Compound & Symmetry & Method & Formation enthalpy [eV atom⁻¹] \\
\hline
tetragonal CsCuF3 & I4/mcm & r²SCAN & -2.35 \\
cubic Fr2AgSbCl6 & Fm-3m & r2SCAN+rVV10 & -1.57 \\
orthorhombic ordered Ba0.5Ca0.5Zn2 & Immm & r²SCAN & -0.22 \\
rhombohedral Cd2Ga3CrO8 & R-3m & r2SCAN+U & -1.99 \\
C16H18O8Zn & C2 & r2SCAN+rVV10 & -0.46 \\
MgHgP2O7 & P-1 & r²SCAN & -2.24 \\
cubic Sc12Cu6Ag & Im-3 & r²SCAN & -0.17 \\
orthorhombic Ag14ZnSb & Amm2 & r²SCAN & 0.03 \\
TlFe2SnCl8 & P1 & r2SCAN+U+rVV10 & -1.11 \\
tetragonal Y2Rh5ZnGe2 & P4/mbm & r²SCAN & -0.79 \\
orthorhombic CsRb2AgF4 & Cmcm & r²SCAN & -2.41 \\
hexagonal MnPtGe & P-6m2 & r²SCAN & -0.45 \\
trigonal Fr2RuF6 & P-3m1 & r²SCAN & -2.58 \\
cubic UAu2In & Fm-3m & r²SCAN & -0.48 \\
TiRhIrSn & I-4m2 & r²SCAN & -0.73 \\
orthorhombic La4Au3Ga & Pmm2 & r²SCAN & -0.81 \\
rhombohedral CsCeIn2Cl6 & R3 & r2SCAN+U & -1.90 \\
Pa2O4Se & R-3m & r²SCAN & -3.41 \\
monoclinic Fe2Ge3O8 & C2/m & r2SCAN+U & -1.77 \\
tetragonal Mn2Rh5ZnB2 & P4/mbm & r²SCAN & -0.54 \\
monoclinic AgGaAl4 & P21/m & r²SCAN & 0.05 \\
tetragonal ordered CaGa0.5Al0.5 & P4/mmm & r²SCAN & -0.34 \\
YRhPO & P4/nmm & r²SCAN & -2.25 \\
monoclinic Y2Ti2SiO9 & C2/m & r²SCAN & -3.48 \\